| Compound | Symmetry | System | Theory | Remark | Result | expt. |
|---|---|---|---|---|---|---|
| Li4AlTaO6 | Amm2 | +3% biaxial strain in the (100) plane | PET-MAD-S 1.6 (machine-learned potential) | - | cell volume per atom 11.0 Å³ per atom | - |
| In<sub>4</sub>GaAlN<sub>6</sub> | Cm | uniaxial ε_[001] = +2%, ε<sub>⊥</sub> = 0 | HSE06@PBE | - | calculated minimum vertical band gap 1.217 eV | - |
| In<sub>2</sub>S | Pn-3m | - | WC | - | softest optical mode frequency at q = 0 (negative if unstable) -181.9 1/cm | - |
| hexagonal-diamond Ge | - | - | DFT (PBEsol) | - | G<sub>Hill</sub> 46.31 GPa; Young's modulus (Voigt–Reuss–Hill average) 112.8 GPa; elastic stiffness coefficient c<sub>11</sub> 135.9 GPa; elastic stiffness coefficient c<sub>12</sub> 37.99 GPa; elastic stiffness coefficient c<sub>13</sub> 25.42 GPa; elastic stiffness coefficient c<sub>33</sub> 150.7 GPa | Ge (Fd-3m): Young's modulus = 133 GPa (single crystal, 298 K, whisker, along its axis); Ge (cubic, Fd-3m): shear modulus = 53.82 GPa (298 K) |
| ordered InAs<sub>0.5</sub>P<sub>0.5</sub> | P3m1 | +2% (0001) biaxial strain, out-of-plane dimension fixed | DFT (PBEsol) | - | energy relative to the unstrained structure 9.167 meV/atom; ⟨σ<sub>∥</sub>⟩ (tension positive) 2.646 GPa | - |
| cubic perovskite YAlO<sub>3</sub> | Pm-3m | - | DFT (PBE) | - | calculated minimum vertical band gap 3.454 eV | - |
| Zr<sub>4</sub>CdAlC<sub>2</sub> | P-6m2 | - | DFT (PBEsol) | doubtful: it includes the strain energy of another functional's geometry | enthalpy of formation -0.65 eV/atom | - |
| Pb<sub>2</sub>AlNbO<sub>6</sub> | P4/mmm | - | DFT (PBE) | - | directional harmonic mean hole mass ⟨1/m<sub>h</sub>*⟩⁻¹ 0.456 mₑ | - |
| Pb<sub>3</sub>Hf<sub>2</sub>TiO<sub>9</sub> | P4/mmm | - | DFT (r2SCAN) | - | enthalpy of formation -2.73 eV/atom | - |
| AlCu | P-6m2 | ε_[1-100] = +2%, uniaxial | DFT (PBEsol) | - | calculated band gap E<sub>g</sub> 0.00 eV | unstrained AlCu (C2/m): band gap = 0 eV (metallic, no gap) |
| Mn<sub>2</sub>RuPtP<sub>2</sub> | Pmn2<sub>1</sub> | - | DFT (PBEsol) | - | lattice parameter along the a axis 3.631 angstrom; lattice constant b 6.098 angstrom; unit-cell parameter c 7.083 angstrom; crystal density 9.909 g/cc; average nearest-neighbor distance 2.321 angstrom | - |
| Ga4Te2SeS | P3m1 | - | r2SCAN+D3(BJ) | doubtful: it includes the strain energy of another functional's geometry | enthalpy of formation -0.52 eV/atom | - |